Calculated properties

Crystal & Case & Method & Remark & log10 of the Ru(0001)/SnO2 uptake rate ratio at 150 °C & log10 of the Ru(0001)/SnO2 uptake rate ratio at 250 °C & log10 of the Ru(0001)/SnO2 uptake rate ratio at 350 °C \\
\hline
bare Ru(0001) versus hydroxylated rutile SnO2(110), with 4.7 terminal OH and 4.7 bridging OH per nm² & initial uptake of tricarbonyl(2,3-dimethylbutadiene)ruthenium with no inhibitor, precursor at 10 Pa & transition-state theory on rev-vdW-DF2//r²SCAN+rVV10 (no better than guessing on published processes) & this method missed its lab check on sticking probabilities; first steps on ideal surfaces, not a film's selectivity; this approach missed its lab check on selectivity; uptake on Ru(0001) may be too high & 15.0 & 12.9 & 11.5 \\